Calculated properties

r²SCAN+rVV10 gives the cesium rubidium mercury bromide Cs$_{2}$RbHg$_{2}$Br$_{7}$ (space group I4/mmm) a mean net atomic charge of Cs from Bader analysis of 0.86 e, a mean net atomic charge of Rb from Bader analysis of 0.88 e, a mean net atomic charge of Hg from Bader analysis of 0.75 e and a mean net atomic charge of Br from Bader analysis of -0.59 e.
r²SCAN+rVV10 predicts that Br5 I1 Tl1 (space group P-1) has a mean net atomic charge of Tl from Bader analysis of 1.09 e, a mean net atomic charge of I from Bader analysis of 0.55 e and a mean net atomic charge of Br from Bader analysis of -0.33 e.
r2SCAN predicts that the palladium silicide Pd$_{3}$Si (space group C2/m) has a mean net atomic charge of Pd from Bader analysis of -0.36 e and a mean net atomic charge of Si from Bader analysis of 1.08 e.
r2SCAN predicts that MgAuZn$_{11}$ intermetallic (space group C2/m) has a mean net atomic charge of Mg from Bader analysis of 1.60 e, a mean net atomic charge of Au from Bader analysis of -1.13 e and a mean net atomic charge of Zn from Bader analysis of -0.04 e.
r²SCAN+rVV10 predicts that Ge1 K1 Se3 Tl1 (space group C2/m) has a mean net atomic charge of K from Bader analysis of 0.83 e, a mean net atomic charge of Tl from Bader analysis of 0.56 e, a mean net atomic charge of Ge from Bader analysis of 1.01 e and a mean net atomic charge of Se from Bader analysis of -0.80 e.
r2SCAN predicts that NbWRhIr intermetallic (space group I-4m2) has a mean net atomic charge of Nb from Bader analysis of 1.27 e, a mean net atomic charge of W from Bader analysis of 0.63 e, a mean net atomic charge of Rh from Bader analysis of -0.72 e and a mean net atomic charge of Ir from Bader analysis of -1.18 e.
r2SCAN predicts that C1 Cr2 Pr1 Si2 (space group P4/mmm) has a mean net atomic charge of Pr from Bader analysis of 1.53 e, a mean net atomic charge of Cr from Bader analysis of 0.79 e, a mean net atomic charge of Si from Bader analysis of -0.83 e and a mean net atomic charge of C from Bader analysis of -1.46 e.
r²SCAN+rVV10 predicts that Cl6 Cu1 Rb2 Sb1 (space group Fm-3m) has a mean net atomic charge of Rb from Bader analysis of 0.89 e, a mean net atomic charge of Cu from Bader analysis of 0.77 e, a mean net atomic charge of Sb from Bader analysis of 1.60 e and a mean net atomic charge of Cl from Bader analysis of -0.69 e.